Computed values

cubic Pt$_{3}$Co (space group Pm-3m, No. 221), $\mathrm{Bi_{Pt}}$, 1 in 24 by DFT-HSE06 (remark: doubtful: it includes the strain energy of another functional's geometry) → substitutional energy 0.49 eV
CdI2-type SiS$_{2}$, $\mathrm{Li_{Si}}$, 1 in 9 by r²SCAN+D3(BJ) → cell parameter a 3.290 angstrom, c-axis lattice parameter 5.611 angstrom, mean dopant-site bond length (CN = 6) 2.425 angstrom, ΔV/V (per-atom volumes) -2.758 %
Nb2Ni2GeSi (space group P4mm), Ti substituting for Nb (next to 4 Ge, 4 Nb, 4 Ni and 1 Si), 1 in 8 by r²SCAN+SOC → near-Fermi-level density of states (DOS, window half-width ≈ 0.4 eV) 0.694 states/eV per atom
Fe5Zn (space group Cmmm), (010) surface, 5.9 Å film by DFT-PBEsol → surface energy 3.00 J m-2
tetragonal Rh$_{5}$Sc$_{2}$B$_{2}$Ge (space group P4/mbm, No. 127) by r²SCAN+SOC → near-Fermi-level density of states (DOS, window half-width ≈ 0.4 eV) 0.248 states/eV per atom
TiCoAl4 (space group Amm2), neutral Co vacancy, 36-atom cell by vdW-DF2 → near-Fermi-level density of states (DOS, window half-width ≈ 0.4 eV) 0.563 states/eV per atom
cubic PtSbSe (space group P2$_{1}$3, No. 198) by DFT-HSE06 → calculated band gap E$_{g}$ 0.00 eV
rhombohedral MgPSe$_{3}$ (space group R-3, No. 148), 2D form, 1 layer by MVS → ionization energy 6.51 eV
Cd3ZnS3Te (space group R3m), (11-20) surface, 8.3 Å film by PBEsol+D3(BJ) → ionization energy 6.05 eV
Hf3Co2Au3 (space group P-62m) by DFT-PBEsol → average volume per atom 16.5 Å³/atom
tetragonal Cu$_{3}$AuCa$_{2}$Ge$_{4}$ (space group P-4m2, No. 115), $\mathrm{Cu_{Ge}}$[0] (site 3 of 3), 30-atom cell by EV93 → near-Fermi-level density of states (DOS, window half-width ≈ 0.4 eV) 0.400 states/eV per atom
rhombohedral Y$_{4}$LaSe$_{5}$ (space group R-3m, No. 166), $\mathrm{V_{Y}}$[0] (site 1 of 2), 30-atom cell, from the pure elements by DFT (LDA) (remark: doubtful: it includes the strain energy of another functional's geometry) → E$_{form}$ 1.27 eV